Simulation summary

* monoclinic Au3CuAg2 (C2/m, #12), uniaxial strain ε = +3% along [010]: DFT (r2SCAN) longest distance from Au to its first shell of neighbours 2.904 Å, mean transverse strain -1.292 %
* cubic ScGa3 (Fm-3m, #225): BEEF-vdW density of states within about 0.2 eV of the Fermi level 0.716 states/eV per atom, mean Fermi velocity 6.413 10⁵ m/s
* monoclinic AgBrCl (P2_1/m, #11), [010] axis strained by +2%, remaining dimensions unchanged: vdW-DF-C09 density of states within about 0.2 eV of the Fermi level 0.833 states/eV per atom, energy relative to the unstrained cell 2.399 meV/atom, uniaxial stress, positive in tension 1.110 GPa
* monoclinic Sr2Zn4AlInSi2 (C2, #5): hybrid DFT (HSE06) formation energy -0.31 eV per atom
* hexagonal Ga2Sb (P6_3/mmc, #194), uniaxial strain ε = +1.2% along [0001]: DFT (r2SCAN) (remark: without LO-TO splitting) highest zone-center phonon 131 cm⁻¹
* tetragonal Hf4NiAl (I422, #97): hybrid DFT (HSE06) density of states within about 0.2 eV of the Fermi level 0.805 states/eV per atom
* orthorhombic Li2CdGeSe2Te2 (Fmm2, #42): DFT (r2SCAN) lowest optical phonon at the zone centre (negative if imaginary) 43.33 cm⁻¹
* tetragonal HfTi3P2 (I4mm, #107): MACE-MPA-0 (machine-learned potential) (remark: without LO-TO splitting) highest zone-center phonon 338 cm⁻¹